BaSn3Te4 in Pm-3m by PBEsol => mass density 6.105 g/cm³, average nearest-neighbor distance 3.244 Å, cell parameter a 6.488 Å, mean Sn–neighbor distance (6 nearest neighbors) 3.244 Å, mean Ba–neighbor distance (6 nearest neighbors) 3.244 Å
hexagonal Sn$_2$InTi$_6$ in #189 by HSE06 => cell volume per atom 18.7 Å3/atom